We ran r2SCAN meta-GGA on CsKU2O7 in P4/mmm and found that its number of electrons in occupied 5p states per Cs atom is 5.9, its barycentre of the filled part of the Cs 5p band referenced to the valence band edge Ev is -6.96 eV, its number of electrons in occupied 3p states per K atom is 6.0, its barycentre of the filled part of the K 3p band referenced to the valence band edge Ev is -11.99 eV, its number of electrons in occupied 6d states per U atom is 1.7 and its barycentre of the filled part of the U 6d band referenced to the valence band edge Ev is -3.38 eV.

We ran r2SCAN+rVV10 on Cs2NaErBr6 in Fm-3m and found that its ΔHf is -2.11 eV per atom.

We ran r2SCAN meta-GGA on LaRu2C2 in Fddd and found that its average volume per atom is 14.1 Å³/atom.

When ZnMn3Nb2O9 in P3c1 is calculated with r2SCAN+U, the valence band edge splitting ΔEv between spin channels is 0.32 eV and the CBM offset between the two spin channels is 0.16 eV.

When W2Ru5GaB2 in P4/mbm is calculated with r2SCAN meta-GGA, the W 5d contribution to N(EF) in states per eV per W atom is 0.37, the Ru 4d contribution to N(EF) in states per eV per Ru atom is 0.24, the Ga 4s contribution to N(EF) in states per eV per Ga atom is 0.008, the Ga 4p contribution to N(EF) in states per eV per Ga atom is 0.048 and the B 2p contribution to N(EF) in states per eV per B atom is 0.047.

We ran r2SCAN meta-GGA on tetragonal SrHfO3 in I4/mcm and found that its K is 163 GPa.

We ran r2SCAN+rVV10 on BaTm2S4 in Pnma and found that its C44 is 45.6 GPa, its C55 is 33.4 GPa and its C66 is 39.2 GPa.

We ran r2SCAN meta-GGA on GdZnAlGe2 in P3m1 and found that its magnetic moment is 0.00 Bohr magnetons per atom.

When MgMnSc4S8 in R3m is calculated with HSE06 hybrid DFT, the calculated electronic band gap is 2.39 eV.

We ran HSE06 hybrid DFT on Cd4GeS6 in Cc and found that its calculated Eg (direct) is 2.43 eV and its calculated energy gap including spin-orbit interaction is 2.43 eV. When it is measured, the band gap is 2.49 eV (single crystal, direct, photocurrent quantum yield spectra).

We ran r2SCAN+U on BiV5O10 in P1 and found that its mean Bader charge on bismuth atoms is 1.41 e, its mean Bader charge on vanadium atoms is 2.11 e and its mean Bader charge on oxygen atoms is -1.20 e.

When Ra2As6O11 in P1 is calculated with r2SCAN meta-GGA, the number of electrons in occupied 4s states per As atom is 1.3, the barycentre of the filled part of the As 4s band referenced to the valence band edge Ev is -7.01 eV, the number of electrons in occupied 4p states per As atom is 1.8, the barycentre of the filled part of the As 4p band referenced to the valence band edge Ev is -3.85 eV, the number of electrons in occupied 2p states per O atom is 5.0 and the barycentre of the filled part of the O 2p band referenced to the valence band edge Ev is -3.05 eV.

When La2H2TeS in P-3m1 is calculated with r2SCAN meta-GGA, the energy separation ΔE to the next valence band is 0.00 eV.

We ran HSE06 hybrid DFT on K2CuBr2Cl in Cmcm and found that its calculated Eg (direct) is 3.26 eV and its calculated energy gap including spin-orbit interaction is 3.25 eV.

When LaGaTe2 in P2_1/m is calculated with r2SCAN+rVV10, the C46 is -7.5 GPa.

We ran r2SCAN meta-GGA on Li2LaPrO2Se2 in P4mm (remark: 4f levels left out) and found that its calculated electronic band gap is 3.23 eV.